{"compound": "PtAg₃Zn₄", "space_group": "P4/mmm, #123", "system": "(110) surface plane, d_slab = 8.2 Å", "method": "DFT-r2SCAN", "E_surf [J/m2]": 1.15}